[r2SCAN meta-GGA] CoPdSn2 (P-3m1), (10-10) surface, 6.8 Å film: work function φ = 4.19 eV
[HSE12] Mg3Pb4Se7 (C2/m), (100) surface, film thickness 8.3 Å: theoretical direct band gap = 1.639 eV